r2SCAN predicts that the (11-20) facet of KBiSe₂ (No. 160) (8.4-Å-thick slab) has a surface energy σ of 0.32 J/m².

BEEF-vdW predicts that the (100) surface of MgHf2In3 (Cmmm) (4.2 Å film) (remark: doubtful: it includes the strain energy of another functional's geometry) has a surface energy σ of 1.37 J/m².

PBEsol predicts that the (11-20) surface of InSbTe2 (R3m) (4.3 Å film) has a surface energy σ of 0.26 J/m².

PBEsol gives the (101) facet of HfTaAg (No. 129) (12.8-Å-thick slab) a surface energy σ of 2.19 J/m².

HSE06 gives the (11-20) facet of ZrNiCuAl (No. 187) (4.1-Å-thick slab) (remark: doubtful: it includes the strain energy of another functional's geometry) a surface energy σ of 1.90 J/m².

HSE06 gives the (100) surface of Sc5NO5 (C2/m) (9.4 Å film) (remark: doubtful: it includes the strain energy of another functional's geometry) a surface energy σ of 2.46 J/m².

HSE06 gives the (001) facet of La₂PdAs (No. 63) (8.7-Å-thick slab) (remark: doubtful: it includes the strain energy of another functional's geometry) a surface energy σ of 1.10 J/m².

PBEsol predicts that the (10-10) surface of α-UO3 (P-3m1) (16.3 Å film) has a surface energy σ of 0.68 J/m².

HSE12 gives the (100) facet of LaSnSe (No. 129) (12.5-Å-thick slab) (remark: doubtful: it includes the strain energy of another functional's geometry) a surface energy σ of 0.88 J/m².

HSE06 predicts that the (100) facet of Pd₆ZnSi (No. 139) (4.0-Å-thick slab) (remark: doubtful: it includes the strain energy of another functional's geometry) has a surface energy σ of 1.20 J/m².

r²SCAN+rVV10 predicts that the (110) facet of LaCN₂F (No. 11) (12.6-Å-thick slab) (remark: doubtful: the cell isn't fully relaxed) has a surface energy σ of 0.74 J/m².

PET-OMAD-S+D3(BJ) (machine-learned potential) gives the (100) facet of ordered SrSe₀.₈Te₀.₂ (No. 87) (19.9-Å-thick slab) a surface energy σ of 0.81 J/m².